Computed values

Task: estimate the PBE0-D3(BJ)/SMD//B3LYP-D4 result for the aqueous cleavage of the Si-N bond of Si(CH3)2(NH2)-NHSiH3 (a cluster model of SiCN) by OH⁻ with N(CH3)4⁺ (3 further explicit waters, etchant at 1 mol/L, its parts already together, associative path) (remark: this method missed its lab check; the change with temperature is unreliable; ωB97M-V's Si-N barriers are far below those from measured etch rates).
Answer: log10 of the Eyring rate per bond in s⁻¹ (80 °C, 1 mol/L of preassociated etchant) -0.5